Calculated properties

ZnMg₇Hg₂Se₂Te₈ [Cm]; r²SCAN (remark: doubtful: it includes the strain energy of another functional's geometry); energy of mixing from HgZn4SeTe4 and HgMg4SeTe4 in the R3m structure: 1.065 meV/atom